Calculations on the orthorhombic perovskite sodium tantalate (101) surface (space group Pnma) with r²SCAN yield an E_vac − E_VBM of 5.58 eV.
Calculations on the M-holmium tantalate (010) surface with r²SCAN (remark: 4f levels left out) yield an E_vac − E_VBM of 7.95 eV.
Calculations on the monoclinic magnesium tungstate (010) surface with r²SCAN+U yield an E_vac − E_VBM of 7.31 eV.
With r²SCAN, we obtain for the double perovskite La₂NiPtO₆ (011) surface an E_vac − E_VBM of 4.27 eV.
With r²SCAN, we obtain for the (01-18) surface of LiTaO3 (space group R-3c) an E_vac − E_VBM of 6.73 eV.
Calculations on the (0001) surface of InSnTe (space group R-3m) with r²SCAN yield an E_vac − E_VBM of 4.95 eV.
With r²SCAN, we obtain for the tetragonal calcium titanate perovskite (100) surface an E_vac − E_VBM of 6.55 eV.
With r²SCAN, we obtain for the MnVO₄ (011) surface (space group Cmcm) an E_vac − E_VBM of 6.89 eV.
With r²SCAN+rVV10, we obtain for the ordered Mg₀.₂Cd₀.₈Se (210) surface (space group I4̄) an E_vac − E_VBM of 6.08 eV.
Calculations on the Ba₂LaAgF₈ (112) surface (space group I4/mmm) with r²SCAN yield an E_vac − E_VBM of 6.10 eV.
Calculations on the (110) surface of zinc-blende AlAs (space group F-43m) with r²SCAN yield an E_vac − E_VBM of 5.62 eV. When AlAs (F-43m) is measured, the ionisation energy is 6 eV.
With r²SCAN+rVV10, we obtain for the (101) face of bismuth oxyselenide (Bi₂O₂Se) (space group I4/mmm) an E_vac − E_VBM of 4.67 eV. In the lab, Bi2O2Se (I4/mmm) shows an ionisation energy of 5.1 eV (n-type, valence band level).
With r²SCAN, we obtain for the NaVO₂(SeO₄)·H₂O (102̄) surface (space group P2₁/c) an E_vac − E_VBM of 7.97 eV.
Calculations on the Ag₂AsS₂ (010) surface (space group Pc) with r²SCAN+rVV10 yield an E_vac − E_VBM of 5.44 eV.
With r²SCAN+rVV10, we obtain for the YIn₃S₆ (101̄) surface (space group P2₁/m) an E_vac − E_VBM of 6.23 eV.
Calculations on the Na₂Bi₄O₇ (110) surface (space group C2/c) with r²SCAN+rVV10 yield an E_vac − E_VBM of 5.30 eV.
With r²SCAN, we obtain for the Gd₂AsO₅ (121) surface (space group P4/n) an E_vac − E_VBM of 5.91 eV.
With r²SCAN+rVV10, we obtain for the AgAsS (100) surface (space group Pnma) an E_vac − E_VBM of 4.73 eV.
Calculations on the (111) surface of Sr2PbO4 (space group Pbam) with r²SCAN yield an E_vac − E_VBM of 4.62 eV.
Calculations on the (110) face of sinoite (disilicon dinitride oxide) with GGA-PBEsol yield an E_vac − E_VBM of 6.76 eV.
Calculations on the (11-2) surface of HfTeO5 (space group C2/c) with r²SCAN yield an E_vac − E_VBM of 7.23 eV.
Calculations on the dolomite-type SrMg(CO₃)₂ (101̄4) surface with r²SCAN yield an E_vac − E_VBM of 6.32 eV.
With r²SCAN, we obtain for the (10-12) surface of BaCu2GeS4 (space group P3121) an E_vac − E_VBM of 4.96 eV.
With r²SCAN, we obtain for the ordered Sr₀.₂Ca₀.₈O (312̄) surface (space group C2/m) an E_vac − E_VBM of 4.08 eV.